TiPd3In2 (P4/mmm) / r²SCAN / C11: 179 GPa / C12: 140 GPa / C13: 113 GPa / C33: 189 GPa / C44: 56.4 GPa / C66: 76.2 GPa